r²SCAN run on half-Heusler MgPtSb (space group #216) finished: intermediate principal plasma energy normalized to the largest = 1, mean interband contribution to Im ε between 800 and 2500 nm = 9.5, spectrally averaged (700–1350 nm) volume-normalised absorption of a small nanosphere in water = 7.5 μm² per μm³, spectrally averaged (400–700 nm) volume-normalised absorption of a small nanosphere in water = 25.6 μm² per μm³
PBEsol run on B31 rhodium monosilicide, wavelength: 800, thickness: 10 finished: intermediate principal plasma energy normalized to the largest = 0.72, R at 800 nm = 41 %, LSPR quality factor −ε′/ε″ (λ = 800 nm) = 0.00, color coordinate L* = 74, redness (a*) = -2, colour coordinate b* = -3
r2SCAN+rVV10 run on rutile-type tantalum(IV) oxide finished: intermediate principal plasma energy normalized to the largest = 0.40
r²SCAN run on SrCuGe (space group #187) finished: intermediate principal plasma energy normalized to the largest = 1
r²SCAN run on NaSn2 (space group P6/mmm) finished: intermediate principal plasma energy normalized to the largest = 0.49
r²SCAN run on Na2Sr2Pd (space group I4/mmm) finished: intermediate principal plasma energy normalized to the largest = 0.92
r²SCAN run on MgIrSb (space group #216) finished: intermediate principal plasma energy normalized to the largest = 1, mean interband contribution to Im ε between 800 and 2500 nm = 16.0, spectrally averaged (700–1350 nm) volume-normalised absorption of a small nanosphere in water = 6.8 μm² per μm³, spectrally averaged (400–700 nm) volume-normalised absorption of a small nanosphere in water = 30.3 μm² per μm³
r2SCAN+rVV10 run on Ba3Pt4Sb2 (space group #189) finished: intermediate principal plasma energy normalized to the largest = 1
r²SCAN run on Ba2CaNb3O9 (space group P-3m1) finished: intermediate principal plasma energy normalized to the largest = 1, mean interband contribution to Im ε between 800 and 2500 nm = 0.5, spectrally averaged (700–1350 nm) volume-normalised absorption of a small nanosphere in water = 51.2 μm² per μm³, spectrally averaged (400–700 nm) volume-normalised absorption of a small nanosphere in water = 12.1 μm² per μm³
r²SCAN run on LiCuSb (space group F-43m) finished: intermediate principal plasma energy normalized to the largest = 1
r²SCAN run on Li6NiZn2Si3 (space group I-4m2) finished: intermediate principal plasma energy normalized to the largest = 1
r²SCAN run on Li5Mg7Au4 (space group #215) finished: intermediate principal plasma energy normalized to the largest = 1
r2SCAN+rVV10 run on LuHCl (space group #129) finished: intermediate principal plasma energy normalized to the largest = 1
r²SCAN run on CaCuSi (space group #187) finished: intermediate principal plasma energy normalized to the largest = 1
PBEsol run on alpha-Na2MgPb, wavelength: 250, thickness: 10 (remark: only rough, in a semimetal) finished: intermediate principal plasma energy normalized to the largest = 1
r²SCAN run on Pt3Al5Si (space group #44) finished: intermediate principal plasma energy normalized to the largest = 0.94, mean interband contribution to Im ε between 800 and 2500 nm = 27.0, spectrally averaged (700–1350 nm) volume-normalised absorption of a small nanosphere in water = 1.6 μm² per μm³, spectrally averaged (400–700 nm) volume-normalised absorption of a small nanosphere in water = 41.4 μm² per μm³
r2SCAN+rVV10 run on Ca2MgN (space group R-3m) finished: intermediate principal plasma energy normalized to the largest = 1
r2SCAN+rVV10 run on Ac4BiSb3O4 (space group #25) finished: intermediate principal plasma energy normalized to the largest = 0.99
r²SCAN run on Mg3Pd3Sn2Ge (space group #44) finished: intermediate principal plasma energy normalized to the largest = 0.93
r2SCAN+rVV10 run on Ca2AcCu3O6 (space group #12) finished: intermediate principal plasma energy normalized to the largest = 0.97
r²SCAN run on BiTe (space group P-3m1) (remark: only rough, in a semimetal) finished: intermediate principal plasma energy normalized to the largest = 1
r²SCAN run on ScTaN2 (space group #194) (remark: only rough, in a semimetal) finished: intermediate principal plasma energy normalized to the largest = 1
r²SCAN run on Mg5CuSn3 (space group #156) finished: intermediate principal plasma energy normalized to the largest = 1
r2SCAN+rVV10 run on InSn5Ta2S4 (space group P-6m2) finished: intermediate principal plasma energy normalized to the largest = 1
r²SCAN run on NaHg (space group #139) finished: intermediate principal plasma energy normalized to the largest = 1
r²SCAN run on Li2PtSi (space group #131) finished: intermediate principal plasma energy normalized to the largest = 0.81, mean interband contribution to Im ε between 800 and 2500 nm = 21.6, spectrally averaged (700–1350 nm) volume-normalised absorption of a small nanosphere in water = 6.7 μm² per μm³, spectrally averaged (400–700 nm) volume-normalised absorption of a small nanosphere in water = 19.1 μm² per μm³
r²SCAN run on Li3ZnGa2 (space group #141) finished: intermediate principal plasma energy normalized to the largest = 1
r²SCAN run on MgPdPb (space group #216) finished: intermediate principal plasma energy normalized to the largest = 1
r²SCAN run on Li2AuIn (space group #216) finished: intermediate principal plasma energy normalized to the largest = 1
r²SCAN run on half-Heusler LiAuSb finished: intermediate principal plasma energy normalized to the largest = 1, red-green coordinate a* minus yellow-blue coordinate b* = -44
r²SCAN run on MgPd2Sn (space group #225) finished: intermediate principal plasma energy normalized to the largest = 1
r2SCAN+rVV10 run on Li2PtN (space group P6/mmm) finished: intermediate principal plasma energy normalized to the largest = 0.23